Task: estimate the r2SCAN result for substitutional N on the O site in the TiN(111)/m-HfO2(001)/TiN(111) metal–insulator–metal stack (8.4 Å from the electrode's outer plane at interface 1, in the monoclinic HfO2, at a site bonded to 3 Hf, 6.3×10¹³ per cm²) (remark: one site in one model).
Answer: number of electrons transferred from the defect to the electrode (Bader) 0.00, nearest-neighbor distance of the N atom, to Hf 1.980 angstrom and Bader charge of the N atom -1.66 e